DFT results

## wurtzite beryllia, B_{Be}, defect charge -1, Cs point symmetry
RPBE at r²SCAN's lattice results
average distance between the defect B atom and 3 neighboring O atoms: 1.542 angstrom